Calculated properties

crystal	symmetry	system	theory	ΔE_sub [eV]
indium monoantimonide (InSb)	-	Zr_In, 1 in every 16 substituted	MACE-MPA-0 (machine-learned potential)	0.54
MnCo2Al4	R-3m	Fe_Mn, 1 in every 6 substituted	PET-OMat-S (machine-learned potential)	0.17